First-principles data

DFT (PBE) predicts that V$_5$CAs$_3$ [P6$_3$/mcm, hexagonal] has a D$_{calc}$ of 7.05 g/cm3, an energy relative to the most stable decomposition products of 96 meV atom⁻¹, a cohesive energy E$_c$ of 5.30 eV per atom and a Fermi-level density of states of 0.92 per eV per atom.

HSE06 hybrid DFT predicts that AgBiCd2Se4 [P3m1] has a theoretical band gap of 1.35 eV.

PBE force theorem gives Cr$_2$SbAsO$_6$ [R3, rhombohedral] (transition: Curie) a θ$_{CW}$ (magnetic force theorem) of -589 K and a spin-wave bandwidth (magnetic force theorem) of 102 meV.

r2SCAN meta-GGA predicts that LaSbOSe$_2$ [P2/c, monoclinic] has an average volume per atom of 25.4 Å³ per atom.